First-principles data

Al₂Cu (I4/mcm), Ar interstitial, argon pressure of 1 bar, provided no compound is formed | PBEsol on rescaled r2SCAN geometries (remark: not checked against measurements; the small cell strains the interstitial, raising its energy) | base-10 logarithm of the solid solubility of argon at 100 °C in atoms per matrix atom: -87.1 | base-10 logarithm of the solid solubility of argon at 400 °C in atoms per matrix atom: -51.4 | base-10 logarithm of the solid solubility of argon at 800 °C in atoms per matrix atom: -34.7
Mo (Im-3m), Ar interstitial, argon pressure of 1 bar, provided no compound is formed | RPBE on rescaled r2SCAN geometries (remark: not checked against measurements) | base-10 logarithm of the solid solubility of argon at 100 °C in atoms per matrix atom: -180.9 | base-10 logarithm of the solid solubility of argon at 400 °C in atoms per matrix atom: -103.2 | base-10 logarithm of the solid solubility of argon at 800 °C in atoms per matrix atom: -67.2
Cu (Fm-3m), Ar trapped at a vacancy, vacancies in equilibrium, under 1 bar of Ar, if no compound forms | r2SCAN+rVV10 on rescaled r2SCAN geometries (remark: not checked against measurements) | base-10 logarithm of the solid solubility of argon at 100 °C in atoms per matrix atom: -88.1 | base-10 logarithm of the solid solubility of argon at 400 °C in atoms per matrix atom: -51.7 | base-10 logarithm of the solid solubility of argon at 800 °C in atoms per matrix atom: -34.7
Rh (Fm-3m), Ar trapped at a vacancy, vacancies in equilibrium, under 1 bar of Ar, if no compound forms | r2SCAN (remark: not checked against measurements) | base-10 logarithm of the solid solubility of argon at 100 °C in atoms per matrix atom: -102.1 | base-10 logarithm of the solid solubility of argon at 400 °C in atoms per matrix atom: -59.4 | base-10 logarithm of the solid solubility of argon at 800 °C in atoms per matrix atom: -39.6